amorphous In-Ga-Zn oxide (In:Ga:Zn = 10:1:1), In atom (neighbours O at 2.08, 2.11, 2.21, 2.23 and 2.43 Å; H at 1.87 Å; nearest metal In at 3.11 Å; 1.87 Å from the defect) at interstitial H (charge -1; as H on metal; nearest metals In at 1.9 Å, In at 2.2 Å, In at 2.6 Å, In at 3.2 Å and In at 3.3 Å)
functional: LAK ΔSCF on r2SCAN geometries
remark: not checked against measurements; a learned potential made the glass; usually not the lowest form at this charge; without the cell's charged background, about 0.2 eV higher per unit of positive charge
In 3d core-level binding energy shift relative to the In average in the defect-free film: -0.20 eV

amorphous In-Ga-Zn-O (In:Ga:Zn = 2:1:2), In atom (bonded to 5 O; to 6 O without the defect; 2.50 Å from the defect) at an O vacancy holding one H (charge +1; as H on metal; the missing O was bonded to 3 In and 1 Ga; nearest metals Ga at 1.9 Å, In at 2.2 Å, In at 2.4 Å, In at 2.5 Å and Ga at 3.4 Å)
functional: HSE06 on r2SCAN geometries
remark: such values missed their lab check, which had only other elements; a learned potential made the glass
C_Q (e²qQ/h) of ¹¹⁵In: -202 MHz

Si, Ti_Si defect, neutral, 1e20 defects/cm³
functional: r2SCAN + T-matrix and Boltzmann transport
remark: this method missed its lab check
phonon thermal conductivity at 300 K with mean free paths limited to 20 nm by boundary scattering: 12.7 W/mK
phonon thermal conductivity at 300 K with mean free paths limited to 100 nm by boundary scattering: 23.8 W/mK
phonon thermal conductivity at 300 K with mean free paths limited to 1000 nm by boundary scattering: 37.9 W/mK

the reaction MoF6(g) + 3/2 N2H4(g) → Mo(s) + 3/2 N2(g) + 6 HF(g)
functional: ωB97M(2) with measured sublimation enthalpies
remark: the same calculation in ωB97M-V missed its lab check
ΔH_rxn(298 K): -1.62 eV

reaction IrClBr(g) + e⁻ → IrCl⁺(g) + Br(g) + 2e⁻
functional: ωB97M-V//ωB97X-D3(BJ)
remark: not checked against measurements; includes a large, rough spin-orbit shift
thermodynamic threshold energy at 0 K: 12.34 eV

SiBr3Cl adsorbed on Si-terminated ZrSi2(021) (axes c < a < b)
functional: detailed balance with unit sticking on optB88-vdW//rev-vdW-DF2
remark: the same calculation in rev-vdW-DF2 missed its lab check on binding energies
log10 of the rate constant for desorption in s⁻¹ at 200 °C: 11.2
log10 of the rate constant for desorption in s⁻¹ at 300 °C: 12.1
log10 of the rate constant for desorption in s⁻¹ at 400 °C: 12.7

polar orthorhombic ZrO2 with Si substituting for 3.12% of the cations, stress-free, one quasi-random Zr31SiO64 cell
functional: DFT (r2SCAN)
remark: not checked against measurements
a: 5.303 angstrom
b-axis lattice parameter: 5.061 angstrom
c: 5.084 angstrom

pristine Ru(0001), reaction [C4H9S]* + Hf(OtBu)4 → OtBu* + [C4H9S]Hf(OtBu)3 (Hf(OtBu)4 = tetrakis(tert-butoxo)hafnium) at a full inhibitor layer of butanethiol (bound by BuSH → C4H9S* + ½ H2; 5.7 per nm²), less one molecule per cell,, 1.57 nm² cell, gas at 10 Pa
functional: transition-state theory on rev-vdW-DF2//r2SCAN+rVV10
remark: not checked against measurements; a surface atom is drawn up, over an unknown barrier; an inhibitor lifts off the surface, over an unknown barrier; from a constrained structure, not a true saddle; with estimated vibrations
log10 of the rate constant from the adsorbed state in s⁻¹ at 250 °C: -52.9